First-principles data

Task: estimate the WC result for In [Pa-3, cubic].
Answer: reflectance at 589 nm 91.31 %, index of refraction n for 589 nm light 0.882, imaginary part of the refractive index at 589 nm 6.086, index of refraction n for 193 nm light 0.148 and imaginary part of the refractive index at 193 nm 1.756
Experiment gives In (I4/mmm) a refractive index of 1.29 (at 600 nm, 298 K).

Q: What does HSE06 hybrid DFT give for Mg2Sc2O5 [P63/mmc] (-1.5% uniaxial strain along [1-100])?
A: The unit-cell parameter a is 3.324 Å, the lattice parameter c is 22.62 Å, the volumetric mass density is 3.313 g/cc, the average distance from each atom to its closest neighbor is 1.990 Å, the shortest Sc nearest-neighbour distance is 1.930 Å and the first-shell Sc bond distance (max.) is 2.190 Å.

Q: What does LDA (VWN) give for Sr2Ti2Sb2OF2 [I4/mmm, tetragonal] (biaxially strained by +2.25% in the (001) plane)?
A: The near-Fermi-level density of states (DOS, window half-width ≈ 0.2 eV) is 0.436 states/eV per atom.

Task: estimate the r²SCAN+rVV10 result for TiCoPtAl [F-43m, cubic] (+2.4% uniaxial deformation along [001], cell otherwise fixed).
Answer: total magnetic moment per atom 0.50 Bohr magnetons per atom

Task: estimate the r2SCAN meta-GGA result for Mg2Cd2ZnO5 [Cm, monoclinic] (remark: doubtful: it includes the strain energy of another functional's geometry).
Answer: enthalpy of formation -1.95 eV/atom

Q: What does r2SCAN meta-GGA give for Sc4WMn5 [P4/mmm, tetragonal] (remark: doubtful; without LO-TO splitting)?
A: The highest optical phonon frequency at Γ is 242 1/cm.

Q: What does HSE06 hybrid DFT give for Na3CrO4 [I-42m, tetragonal] (remark: doubtful: it includes the strain energy of another functional's geometry)?
A: The enthalpy of formation is -1.79 eV/atom.

Q: What does DFT (PBEsol) give for Mg6CuGa2 [P-62m]?
A: The B0 is 51 GPa.

Q: What does DFT (PBEsol) give for CsGdSeS [P2/m, monoclinic]?
A: The average volume per atom is 30.3 Å³ per atom.

Q: What does DFT (PBEsol) give for SrAg4Sb4 [I4/m, tetragonal]?
A: The near-Fermi-level density of states (DOS, window half-width ≈ 0.2 eV) is 0.303 states/eV per atom, the elastic constant C11 is 61.02 GPa, the elastic constant C12 is 34.81 GPa, the elastic constant C13 is 15.92 GPa, the elastic constant C33 is 84.11 GPa and the elastic constant C44 is 6.22 GPa.

Task: estimate the PET-MAD-S 1.6+D3(BJ) (machine-learned potential) result for La2S2HF [P-6m2, hexagonal] (same cell size and shape as La2Se2HF).
Answer: B0 62 GPa

Task: estimate the rev-vdW-DF2 result for W2MoSe2Te4 [P3m1].
Answer: enthalpy of formation -0.23 eV/atom

Task: estimate the MACE-MPA-0 (machine-learned potential) result for Ta5Ru [C2/m] (-0.5% biaxial strain in the (001) plane).
Answer: average volume per atom 17.3 Å³ per atom

Q: What does HSE06+D3 give for PdO2F2 [P-1, triclinic] (P = 0.5 GPa)?
A: The average volume per atom is 12.6 Å³ per atom.

Q: What does DFT-LDA give for AlB2-type NbB2 (biaxially strained by +3.6% in the (10-10) plane)?
A: The near-Fermi-level density of states (DOS, window half-width ≈ 0.2 eV) is 0.366 states/eV per atom, the average Fermi velocity is 7.767 10⁵ m/s, the strain-induced change in total energy is 45.81 meV per atom and the average in-plane stress (tensile positive) is 21.31 GPa.

Q: What does vdW-DF-cx give for Ti2WMn3 [P4/mmm, tetragonal] (remark: doubtful: it includes the strain energy of another functional's geometry)?
A: The enthalpy of formation is -0.27 eV/atom.

Task: estimate the Stillinger-Weber (force field) result for Hg6S5Te [C2].
Answer: B0 63 GPa

Task: estimate the r2SCAN meta-GGA result for BaMn2PSb [I4mm] (spins alternating (001) planes) (remark: doubtful: it includes the strain energy of another functional's geometry).
Answer: energy relative to the FM-initialized state 14.91 meV per Mn atom

Q: What does SG4 give for Na3AuS2 [R32, rhombohedral]?
A: The enthalpy of formation is -0.61 eV/atom.

Task: estimate the CAM-B3LYP result for OsC4O4 [Ibam, orthorhombic].
Answer: calculated Eg 5.97 eV

Q: What does DD-r²SCANH give for Ca3Ga3Sn2VO14 [P321]?
A: The energy at which optical absorption first reaches 10 per micrometre is 4.366 eV, the reflectance at 589 nm is 10.44 %, the index of refraction n for 589 nm light is 1.955, the index of refraction n for 193 nm light is 2.176 and the imaginary part of the refractive index at 193 nm is 0.513.

Q: What does PET-OMat-S+D3(BJ) (machine-learned potential) give for C23H11F5O2S2 [P-1, triclinic] (P = 1.5 GPa) (remark: without LO-TO splitting)?
A: The highest optical phonon frequency at Γ is 3233 1/cm.

Q: What does N12 give for TiRh [Pmma, orthorhombic]?
A: The near-Fermi-level density of states (DOS, window half-width ≈ 0.4 eV) is 1.067 states/eV per atom.

Q: What does PBEsol+DMFT give for VFe2Ni3 [P4/mmm]?
A: The largest screened d-shell local moment in the paramagnetic phase is 2.078 μB and the highest instantaneous on-site magnetic moment of the d electrons is 2.505 μB.